Calculated properties

Within GGA-PBEsol, tetragonal B4Si4Ge4AsP3 [No. 81] (remark: doubtful: the gap is so narrow that the bands may be crossed or inverted) is found to have a calculated E_gap of 0.0 eV.